Simulation summary

TiRh2Al3 [P4/mmm] by HSEsol -> theoretical electronic band gap 0.00 eV